Formula	Symmetry	System	Theory	Remark	Adsorption energy per N atom relative to ½ N2 (negative = bound, no ZPE) [eV]
molybdenum phosphide	#187	unsupported 0.65-nm-thick nanosheet with (11-20) faces, made, 4 atomic layers thick, top surface covered by an ordered nitrogen overlayer at 5.6 atoms nm⁻²	PBEsol on rescaled r2SCAN geometries	not checked against measurements	-0.55
PtAl	#198	unsupported 1.22-nm-thick nanosheet with (100) faces, made, 10 atomic layers, both surfaces ending in Al/Pt, truncated 0.92 Å above the next Al/Pt layer, ordered top-side N adsorbate layer, 4.2 × 10¹⁴ atoms/cm²	PBEsol on rescaled r2SCAN geometries	not checked against measurements	0.68
nickel disilicide	#225	unsupported 1.24-nm-thick nanosheet with (111) faces, made, slab of 12 atomic layers cleaved to leave Si 0.78 Å above the underlying Ni plane on each face, upper face carrying an ordered array of 8 N adatoms per nm²	r2SCAN	not checked against measurements; the adsorbed layer is unstable against desorbing as molecules	1.39